Simulation summary

At the r2SCAN meta-GGA level, Sb diffusion along the [1-210] symmetric tilt boundary with a (10-12) boundary plane in hcp Ru (remark: this method missed its lab check) shows a migration barrier of the pair of substitutional Sb and a vacancy on Ru sites (along [1-210]) of 2.57 eV and a migration barrier of the pair of substitutional Sb and a vacancy on Ru sites (along [10-1-1]) of 3.04 eV.